DFT results

- m-HfO2, Si-on-Hf substitution, charge -2: DFT-r2SCAN separation between silicon and its 4th closest neighboring oxygen atom 2.73 Å, bond-stretching force constant k between Si and its 4th closest O atom 0.6 eV/Å², separation between silicon and its 5th closest neighboring oxygen atom 2.73 Å, bond-stretching force constant k between Si and its 5th closest O atom 0.4 eV/Å², separation between silicon and its 6th closest neighboring oxygen atom 2.75 Å, bond-stretching force constant k between Si and its 6th closest O atom 0.3 eV/Å²